an M-phase (P21/c) HfO$_2$ (001) film with 6 layers of metal ions and vacuum on both sides (2×1 cell, bare, doped with 2 Al for Hf and 1 O vacancy per 53 Å² cell, dopants in the middle layers) was studied in r2SCAN+rVV10 (remark: not checked against measurements), where its average ECN of Al equals 4.5, its ⟨d$_{bond}$⟩ of Al equals 1.836 Å, its mean Al Bader charge equals 2.50 e, its d$_{min}$(Al–Al) equals 3.45 Å, its shortest Al–vacancy distance d(Al–V_O) equals 2.19 Å and its average change in bond vectors far from the dopants equals 0.06 Å.